We ran HSE06 on the manganese gallium aluminum nitride Mn4GaAlN2 (#187) (on the lattice of Ti4GaAlN2) and found that its maximum spin magnetic moment on a single atom is 3.851 μB.
We ran r2SCAN on the rubidium cobalt fluoride Rb2CoF6 (#225) (-2.4% uniaxial strain along [001]) and found that its maximum spin magnetic moment on a single atom is 3.466 μB, its E_strained − E_unstrained is 0.634 meV/atom and its σ_uniaxial (tensile > 0) is -0.497 GPa.